{"formula": "RaAg2SiS4", "sg": "I222", "xc": "HSE06 hybrid DFT", "CBM effective mass [m₀]": 0.25}
{"formula": "scheelite-type CaMoO4", "case": "+2% biaxial strain parallel to (001), zero out-of-plane strain", "xc": "SevenNet-0 (machine-learned potential)", "strain energy Es [meV per atom]": 5.251, "avg. in-plane stress (+ = tension) [GPa]": 2.908}